We ran r2SCAN with spin–orbit coupling on Cs2PbCu2Br6 in C2/m and found that its spin splitting of the valence band is 0.00 meV, its valence-band spin-splitting constant is 0.00 eV Å, its CB spin splitting is 0.00 meV and its coefficient α of the linear-in-k spin splitting in the conduction band is 0.00 eV Å.
We ran r2SCAN with spin–orbit coupling on Na4OBr2 in I4/mmm and found that its spin splitting of the valence band is 0.00 meV, its valence-band spin-splitting constant is 0.00 eV Å, its CB spin splitting is 0.00 meV and its coefficient α of the linear-in-k spin splitting in the conduction band is 0.00 eV Å.